Calculated properties

At the r²SCAN with HSE06's shift level, amorphous Ga49Sn27In17Zn7 oxide (remark: a learned potential made the glass) shows a n(633 nm) of 1.999.
At the r²SCAN with HSE06's shift level, amorphous In50Hf30Ga20 oxide (remark: a learned potential made the glass) shows a n(633 nm) of 2.037.
According to r²SCAN with HSE06's shift, a-In0.45Ga0.36Sn0.19O1.6 (remark: a learned potential made the glass) has a n(633 nm) of 2.043.
At the r²SCAN with HSE06's shift level, a-In0.39Ga0.26Sn0.26Al0.09O1.63 (remark: a learned potential made the glass) shows a n(633 nm) of 2.030.
At the r²SCAN with HSE06's shift level, a-Sn0.38Zn0.36Ga0.26O1.51 (remark: a learned potential made the glass) shows a n(633 nm) of 2.021.
According to r²SCAN with HSE06's shift, a-Zn0.56Sn0.33Al0.11O1.385 (remark: a learned potential made the glass) has a n(633 nm) of 2.007.
According to r²SCAN with HSE06's shift, a-Al0.4Sn0.31Zn0.29O1.51 (remark: a learned potential made the glass) has a n(633 nm) of 1.885.
According to r²SCAN with HSE06's shift, amorphous Zn58Ga24Si18 oxide (remark: a learned potential made the glass) has a n(633 nm) of 1.835.